Calculated properties

SevenNet-l3i5+D3(BJ) (machine-learned potential) predicts that HfS3 [P21/m] (+4.5% biaxial strain in the (001) plane) has an E_strained − E_unstrained of 23.40 meV atom⁻¹ and a direction-averaged in-plane stress σ_ip (positive for tension) of 4.027 GPa.
MACE-MPA-0 (machine-learned potential) gives Ba3AlAs3 [Cmce] (strained +0.75% in shear between [010] and [001]) an E_strained − E_unstrained of 0.092 meV atom⁻¹ and a shearing stress of 0.119 GPa.
PET-OMat-S (machine-learned potential) gives L10 AuCu [P4/mmm] (-0.5% biaxial strain in the (001) plane) an E_strained − E_unstrained of 0.103 meV atom⁻¹ and a direction-averaged in-plane stress σ_ip (positive for tension) of -0.230 GPa.
PBEsol predicts that Pb2HfTiO6 [Fm-3m] (biaxial ε_∥ = +2.25%, (001) plane) has an E_strained − E_unstrained of 13.44 meV atom⁻¹ and a direction-averaged in-plane stress σ_ip (positive for tension) of 7.375 GPa.
CHGNet 0.3.0+D3(BJ) (machine-learned potential) predicts that In2Ga2AlN5 [C2221] ([010] axis strained uniaxially by +1%) has an E_strained − E_unstrained of 0.263 meV atom⁻¹ and a uniaxial tensile stress (negative in compression) of 0.726 GPa.
CHGNet 0.3.0 (machine-learned potential) gives Ti2GeO6 [C222] (+2.4% uniaxial strain along [100]) an E_strained − E_unstrained of 1.185 meV atom⁻¹ and a uniaxial tensile stress (negative in compression) of 0.848 GPa.
PBE+D3(BJ) gives Hg2SSe [P3m1] (biaxial ε_∥ = +2.4%, (0001) plane) an E_strained − E_unstrained of 7.550 meV atom⁻¹ and a direction-averaged in-plane stress σ_ip (positive for tension) of 1.825 GPa.
PBE gives zirconium diantimonide [Fddd] (-2.25% (100) biaxial strain, out-of-plane dimension fixed) (remark: doubtful) an E_strained − E_unstrained of 16.67 meV atom⁻¹.
EAM (force field) gives TaWMo2 [P2/m] (+1% biaxial strain in the (001) plane) an E_strained − E_unstrained of 4.432 meV atom⁻¹ and a direction-averaged in-plane stress σ_ip (positive for tension) of 4.325 GPa.
PET-OMat-S (machine-learned potential) predicts that Fe2Ni [P-3m1] (biaxial ε_∥ = -0.75%, (10-10) plane) has an E_strained − E_unstrained of 1.029 meV atom⁻¹ and a direction-averaged in-plane stress σ_ip (positive for tension) of -1.967 GPa.
PET-OMat-S (machine-learned potential) predicts that a 2D sheet of VCrCl6 (uniaxially strained in-plane by +1%, normal to a shortest lattice vector, remaining dimensions unchanged) has an E_strained − E_unstrained of 0.420 meV atom⁻¹ and a 2D uniaxial stress σ (positive in tension) of 0.322 N/m.
PET-OMat-S (machine-learned potential) predicts that NbVN2 [P-6] (+3% biaxial strain in the (0001) plane, other dimensions held) has an E_strained − E_unstrained of 39.23 meV atom⁻¹ and a direction-averaged in-plane stress σ_ip (positive for tension) of 19.79 GPa.
MACE-MPA-0 (machine-learned potential) gives In2NAs [R3m] ([0001] axis strained uniaxially by -1%) an E_strained − E_unstrained of 0.692 meV atom⁻¹ and a uniaxial tensile stress (negative in compression) of -0.982 GPa.
PET-OMat-S (machine-learned potential) gives PtNi3Si4 [Pm] (biaxial ε_∥ = -0.5%, (001) plane) an E_strained − E_unstrained of 0.537 meV atom⁻¹ and a direction-averaged in-plane stress σ_ip (positive for tension) of -1.311 GPa.
PET-OMAD-S (machine-learned potential) gives Na3Ag2 [P4/mmm] (strained +4.5% in shear between [100] and [001]) an E_strained − E_unstrained of 1.790 meV atom⁻¹ and a shearing stress of 0.525 GPa.
MACE-MPA-0 (machine-learned potential) gives Co5PdNi [Cm] (+2% (001) biaxial strain, out-of-plane dimension fixed) an E_strained − E_unstrained of 12.16 meV atom⁻¹ and a direction-averaged in-plane stress σ_ip (positive for tension) of 7.885 GPa.
vdW-DF2 gives Sn4AsF4Cl [Cm] (biaxial ε_∥ = +3%, (010) plane) an E_strained − E_unstrained of 4.804 meV atom⁻¹ and a direction-averaged in-plane stress σ_ip (positive for tension) of 0.969 GPa.
MACE-MPA-0 (machine-learned potential) predicts that ZrNiSi2 [Pmn21] (biaxial ε_∥ = -1%, (001) plane) has an E_strained − E_unstrained of 2.359 meV atom⁻¹ and a direction-averaged in-plane stress σ_ip (positive for tension) of -2.648 GPa.
PBE predicts that InGaSb2 [P3m1] ([1-100] axis strained uniaxially by -3%) has an E_strained − E_unstrained of 5.527 meV atom⁻¹ and a uniaxial tensile stress (negative in compression) of -1.767 GPa.
MACE-MPA-0 (machine-learned potential) predicts that Ti3VO8 [C2/m] (biaxial ε_∥ = -1.5%, (100) plane) has an E_strained − E_unstrained of 4.268 meV atom⁻¹ and a direction-averaged in-plane stress σ_ip (positive for tension) of -4.228 GPa.
PBE+D3(BJ) gives MoSSe [P-6m2] (-2.4% biaxial strain in the (0001) plane) an E_strained − E_unstrained of 18.01 meV atom⁻¹ and a direction-averaged in-plane stress σ_ip (positive for tension) of -6.609 GPa.
PBEsol predicts that YGaN2 [P3m1] (biaxial ε_∥ = +2.4%, (0001) plane) has an E_strained − E_unstrained of 7.315 meV atom⁻¹ and a direction-averaged in-plane stress σ_ip (positive for tension) of 3.224 GPa.
PBE predicts that a sheet of Sb3InSe2Te4 (+1.5% uniaxial strain in its plane, at right angles to a shortest lattice vector) has an E_strained − E_unstrained of 0.978 meV atom⁻¹ and a 2D uniaxial stress σ (positive in tension) of 0.678 N/m.
MACE-MPA-0 (machine-learned potential) predicts that zinc metastannate [C2/m] ([001] axis strained uniaxially by +1.5%) has an E_strained − E_unstrained of 0.970 meV atom⁻¹ and a uniaxial tensile stress (negative in compression) of 1.642 GPa.